Computed values

Within HSE, ordered Al₀.₂₅In₀.₇₅P (Cmce, No. 64) (remark: doubtful: it includes the strain energy of another functional's geometry) is found to have an energy of mixing from AlP and InP in the P63/mmc structure of 39.75 meV/atom.